Computed values

With mBEEF, we obtain for AlCu3Ni3Ag in R3m, no. 160 (remark: doubtful: it includes the strain energy of another functional's geometry) a formation energy of -0.06 eV atom⁻¹.

Calculations on In2NBi in P3m1, no. 156 with SevenNet-l3i5 (machine-learned potential) yield a formation energy of 0.17 eV atom⁻¹.